| compound | space group | functional | result |
|---|---|---|---|
| intermetallic Hf<sub>2</sub>VIr<sub>3</sub> | R-3m | r²SCAN | absolute value of the nuclear quadrupole coupling constant of vanadium 4.05 MHz; highest nuclear quadrupole resonance frequency of vanadium 0.868 MHz |
| zirconium zinc arsenide Zr<sub>6</sub>Zn<sub>23</sub>As | Fm-3m | r²SCAN | formation enthalpy -0.36 eV/atom |
| intermetallic Y<sub>2</sub>HfRh<sub>3</sub> | P-3m1 | r²SCAN | Bader volume averaged over Y sites 14.0 Å^3; Bader volume averaged over Hf sites 14.5 Å^3; Bader volume averaged over Rh sites 23.8 Å^3 |
| Rb3NpPu2Se6 | C2/m | r2SCAN+rVV10 | E above hull 0.0 meV atom⁻¹; atomization energy per atom 4.40 eV/atom; ρ 6.32 g cm⁻³ |
| intermetallic ScFeRh<sub>2</sub> | P4/mmm | r²SCAN | ratio of absorption cross-section to particle volume for a small sphere suspended in water at wavelengths of 400 to 700 nm 12 μm²/μm³; ratio of absorption cross-section to particle volume for a small sphere suspended in water at wavelengths of 700 to 1350 nm 3.7 μm²/μm³ |
| Sc3Pt4In | Pmma | r²SCAN | indium 5p occupation number per atom 2.4; occupied In 5p band centre relative to E<sub>F</sub> -3.89 eV |
| magnesium zinc vanadium oxide Mg<sub>14</sub>ZnVO<sub>16</sub> | Pmmm | r2SCAN+U | m<sub>e</sub>* along c 0.36 m0; electron effective mass along the a axis 0.40 m0; m<sub>e</sub>* along b 0.41 m0 |
| intermetallic Sc<sub>2</sub>PdAl | Fm-3m | r²SCAN | Fermi-level density of states 0.57 per eV per atom |
| intermetallic Y<sub>6</sub>RhAg<sub>5</sub> | Cmmm | r²SCAN | average Bader charge of Y 1.59 e; average Bader charge of Rh -2.16 e; average Bader charge of Ag -1.48 e |
| ZnNpF<sub>6</sub>·3H<sub>2</sub>O | C2/c | r2SCAN+U | average Bader charge of Zn 1.52 e; average Bader charge of Np 2.89 e; average Bader charge of O -1.24 e; average Bader charge of H 0.64 e; average Bader charge of F -0.76 e |
| intermetallic TiPd<sub>8</sub>Cu<sub>2</sub> | C2/m | r²SCAN | unscreened plasma frequency 3.27 eV; RMS Fermi velocity 3.37 ×10⁵ m/s; λ × ρ<sub>0</sub> 18.7 ×10⁻¹⁶ Ω m²; ħω_p,min 3.12 eV; largest intraband plasma frequency 3.49 eV; electrical resistivity times electron mean free path (ρ·λ) for transport along the best axis 17.3 ×10⁻¹⁶ Ω m² |
| intermetallic Ta<sub>5</sub>Nb<sub>2</sub>W | Pbam | r²SCAN | reflectance at 450 nm 53 %; reflectance at 550 nm 57 %; reflectance at 633 nm 62 %; reflectance at 650 nm 63 % |